Computed values

RPBE//r2SCAN+rVV10 predicts that the etch step *PtF5 + *F → PtF6(g) (the Pt is an adatom, and takes F from the terrace) on Pt(111) with 0.9 F per nm² on its terrace (1.07 nm² cell) (remark: not checked against measurements; a higher saddle may lie on the way; a lower path may exist; its electronic state is in doubt; other bonds change too) has an activation barrier of 0.97 eV and a reverse barrier (from the adsorbed products) of 0.82 eV.
r2SCAN-D4/SMD//B3LYP-D4 predicts that the oxidation of the Si–H bond in the silicon cluster model Si(SiH3)F2–H by HO2⁻ in aqueous solution (3 further explicit waters, etchant at 1 mol/L, an alternative to the lowest path found, multistep oxidation) (remark: this method missed its lab check; rough, as a constrained structure stands in for a saddle) has a Gibbs energy barrier at 25 °C (largest rise from the reactants or any minimum reached first) of 20.1 kJ/mol.
rev-vdW-DF2 predicts that an adsorbed layer of NH on Al-terminated Al3Ta(110) (1.4 nm² cell) (remark: the surface itself rearranges) has a work function (10.8 per nm²) of 3.29 eV, a work function (12.9 per nm²) of 3.20 eV, a work function (15.1 per nm²) of 3.44 eV and a mean Bader charge per adsorbate (15.1 per nm²) of -1.56 e.
r2SCAN + T-matrix and Boltzmann transport gives C at an interstitial site in alpha-alumina (charge +4, no free-carrier scattering, 1e20 defects/cm³, averaged over directions) (remark: this method missed its lab check on dopants that give free carriers; the defect's scattering is probably a little low) a lattice thermal conductivity at 300 K (with only the defect's force-constant change, as if it had no mass) of 29.2 W/(m K).
r2SCAN + one-dimensional multiphonon theory with HSE06 coupling gives Pd on the Si site in beta-silicon nitride (net spin 1 μB at charge -3 and 0 μB at charge -4) (remark: an unsure charge correction; the repulsion is overstated; such values missed their lab check badly, and real capture can be far faster) a direct multiphonon capture cross-section at 300 K (electron capture at charge -3) of 3.6e-22 cm².
ωB97X-D3(BJ) gives the gas-phase SiH2Cl2···Al(C2H5)3 adduct formed prior to ligand exchange to SiHCl2CH2CH3 and AlH(C2H5)2 (singlet) an entropy at 298 K and 1 bar relative to the separated reactants of -164.5 J/(mol K), a Cl-Al distance (additional bond between the two reactants) of 2.65 Å, a Cl-Al Mayer bond order (additional bond between the two reactants) of 0.24 and a total Hirshfeld charge on the first reactant's atoms of 0.19 e.
r2SCAN+rVV10 predicts that Al+Nb co-substituted HfO2 with the tetragonal P42/nmc structure (cation-site fractions: 3.12% Al, 3.12% Nb) (stress-free, one quasi-random Hf30AlNbO64 cell) (remark: this method missed its lab check; the tetragonal cell is distorted, and is tetragonal only on average; the cell is held, and may deform if free; functionals disagree widely) has a mean static permittivity (at fixed strain) of 48.2, a lowest principal static permittivity (at fixed strain) of 17.4, a middle principal static permittivity (at fixed strain) of 60.4 and a highest principal static permittivity (at fixed strain) of 66.7.
r2SCAN+rVV10 predicts that acetylacetone (enol) adsorbed on bare In0.5Ga0.5As(110) (coverage 0.69 per nm², intact) (remark: the alloy is an ordered stand-in) has a deformation energy of the surface of 0.13 eV, a deformation energy of the adsorbate of 0.06 eV, an interaction energy of the deformed adsorbate and surface of -1.28 eV and a nonlocal dispersion term of the adsorption energy of -0.38 eV.
RPBE gives Ag substituting for Sc at the Σ5 (210)[001] symmetric tilt grain boundary in L12 Al3Sc (one solute atom per 1.12 nm²) (remark: not checked against measurements) a Rice-Wang change in the work of separation per solute atom (negative if embrittling) (solute left where the cleavage finds it) of -0.15 eV.
harmonic transition-state theory on rev-vdW-DF2 predicts that the reaction Ru(C2H5)Cp(CO)2* → Ru(C2H4)Cp(CO)2* + H* on Ru(0001) (remark: this method missed its lab check on barriers) has a log10 of the forward rate constant in s⁻¹ (200 °C) of 7.1, a log10 of the forward rate constant in s⁻¹ (300 °C) of 8.1, a log10 of the forward rate constant in s⁻¹ (400 °C) of 8.8, a log10 of the backward rate constant in s⁻¹ (300 °C, per site at unit coverages) of -6.8 and a log10 of the reaction probability per collision from the gas (300 °C) of 0.0.
RPBE//rev-vdW-DF2 predicts that splitting of chemisorbed SiClF into adsorbed SiF and a chlorine adatom on Si-terminated C54-type TiSi2(111) (remark: not checked against measurements) has a reaction energy (each species adsorbed separately) of 0.35 eV.
rev-vdW-DF2//r2SCAN+rVV10 gives the reaction GaCl3(g) + H* → GaCl2* + HCl(g) (exchange with a surface group; the molecule's Cl atom bonds to the surface group's H atom, and the rest of the molecule stays on the surface) at a surface Al atom on H-covered (0001) surface of AlN (H on three top atoms in four, 1.00 nm² cell) (remark: not checked against measurements) an adsorption energy before reaction (negative if bound) of -1.93 eV.